Calculated properties

| Formula | Space group | Case | Theory | Remark | Result |
|---|---|---|---|---|---|
| NbPtS₂Se₂ | Pm | two-dimensional structure, 1 layer | PBEsol | doubtful: it includes the strain energy of another functional's geometry | ΔHf -0.57 eV/atom |
| Ag₂Al₂Sr | Cmme | Sn-on-Al substitution (4-fold site), 1 in 12 | mBEEF | doubtful: it includes the strain energy of another functional's geometry | ΔE_sub -0.31 eV |
| ordered InP₀.₄As₀.₄Sb₀.₂ | Cm | neutral H interstitial, 30-atom cell, from the pure elements | r2SCAN | - | formation enthalpy 1.57 eV |
| Ag₂AuC₆Na₃ | C2/m | - | PET-OMat-S (machine-learned potential) | - | ΔHf 0.29 eV/atom |
| Al₂Ga₃N₂Sb₃(010) surface | Cm | 5.7 Å film | LDA | - | EA 4.60 eV |
| SmTl₃(111) surface | Pm3̄m | 5.5 Å film | r2SCAN | - | electronic density of states near the Fermi level (within about 0.2 eV) 1.784 states/eV per atom; spin polarization near the Fermi level 69.12 %; maximum site-projected spin moment 5.823 μ_B |
| AgScZn₂(110) surface | Fm3̄m | 9.0 Å film | HSE06 | doubtful: it includes the strain energy of another functional's geometry | surface formation energy 1.17 J m⁻² |
| CoPd₂Se₄ | C2/m | - | rev-vdW-DF2 | doubtful: it includes the strain energy of another functional's geometry | alloy formation enthalpy from the C2/m parent compounds Pd₃Se₄ and Co₃Se₄ 8.869 meV atom⁻¹ |
| CGe₂Si₃ | Cm | neutral missing Si atom (site 2 of 3), 36-atom cell | HSE03 | - | electronic density of states near the Fermi level (within about 0.4 eV) 0.081 states/eV per atom |
| FeSiY(100) surface | P4/nmm | 12.0 Å film | rev-vdW-DF2 | - | electronic density of states near the Fermi level (within about 0.2 eV) 0.922 states/eV per atom; spin polarization near the Fermi level -32.01 %; maximum site-projected spin moment 1.340 μ_B |
| ordered Hf₀.₅Ti₀.₅Se₁.₂₅Te₀.₇₅ | Pm | two-dimensional structure, 3 layers | rVV10 | - | energy of cleavage 0.42 J m⁻² |
| BCGa₂V₄ | Pm | - | MS-B86bl | - | electronic density of states near the Fermi level (within about 0.4 eV) 0.497 states/eV per atom |